r2SCAN run on Ba4 In1 Nb1 O8 in Cmmm, (010) slab, O-terminated, with Ba2O beneath finished: outward displacement of the outermost O atoms relative to the slab centre = -0.02 Å
r2SCAN run on Pd2ZrSn in Fm-3m, (100) surface, ending in half a plane of Pd over ZrSn finished: outward displacement of the outermost Pd atoms relative to the slab centre = -0.28 Å
r2SCAN run on Cu1 Eu1 F1 Te1 in P4/nmm, (101) slab, Te-terminated, with CuF beneath finished: outward displacement of the outermost Te atoms relative to the slab centre = 0.14 Å
r2SCAN run on A15 V3Sb, (110) slab, terminated by a half layer of Sb, with V beneath finished: outward displacement of the outermost Sb atoms relative to the slab centre = 0.08 Å
r2SCAN run on BaPr2ZnO5 in I4/mcm, (101) surface, ending in half a plane of O over Pr finished: outward displacement of the outermost O atoms relative to the slab centre = -0.26 Å
r2SCAN run on As1 Cu2 in P4/nmm, (100) slab, terminated by a half layer of As1 Cu2, with As1 Cu2 beneath finished: outward displacement of the outermost As atoms relative to the slab centre = -0.04 Å
r2SCAN run on LaMgNiSn2 in P4/nmm, (001) surface, ending in half a plane of Mg over Sn finished: outward displacement of the outermost Mg atoms relative to the slab centre = -0.23 Å
r2SCAN run on Ba5Au2In in I4/mcm, (001) surface, ending in half a plane of In over 2 Ba finished: outward displacement of the outermost In atoms relative to the slab centre = -0.53 Å